crystal	case	method	remark	result
freestanding ZrO2 membrane with (001) faces and 6 cation layers, derived from the monoclinic P21/c polymorph	each surface carrying 4 added H2O per 27 Å²	r²SCAN+rVV10	not checked against measurements	average charge from Bader analysis for surface H2O not attached to any cation -0.01 e; average bond length of surface H2O bonded to 1 metal atom 2.32 Å; average net charge from Bader analysis of surface H2O coordinated to 1 metal center 0.00 e
isolated slab with 8 metal-atom layers built from bulk ferroelectric Pca21 Hf0.5Zr0.5O2 in the (101) orientation	P ∥ c, alternating Hf/Zr planes, 3 H2O(ads) per face and 1 H⁺ moved (P+ face → P− face) per 37 Å²	r²SCAN+rVV10	not checked against measurements	mean Bader charge of H2O bound to no cations (at the polarization's negative face) -0.02 e; ⟨d(M–H2O)⟩ for H2O bound to 1 cation on the P− face 2.31 Å; average Bader charge of H2O coordinated to 1 cation on the negatively polarized surface 0.04 e
isolated ZnO(11-20) slab of 10 cation planes built from the P6_3mc wurtzite phase	each surface carrying 3 added H2O per 29 Å²	r²SCAN+rVV10	not checked against measurements	average charge from Bader analysis for surface H2O not attached to any cation -0.03 e; average bond length of surface H2O bonded to 1 metal atom 2.00 Å; average net charge from Bader analysis of surface H2O coordinated to 1 metal center 0.01 e